Q: What does r2SCAN, for the best-conducting or the mean polarisation give for Li2ZnAl (space group F-43m)?
A: The energy of the lowest plasmon for the best-conducting or the mean polarisation is 2.07 eV.

Q: What does r2SCAN with the coupling to phonons give for rhombohedral ErNb₄C₅ (erbium niobium carbide) (space group R3̄m)?
A: The Sommerfeld coefficient γ in r2SCAN is 15.13 mJ/(mol K²).

Q: What does r2SCAN+rVV10 give for orthorhombic Rb₂SiP₂ (space group Ibam) (remark: without LO-TO splitting)?
A: The top optical phonon is 483 cm-1.

Task: estimate the DFT-r2SCAN result for Li2Al5Sn (space group P4/mmm).
Answer: volume 17.3 Å³/atom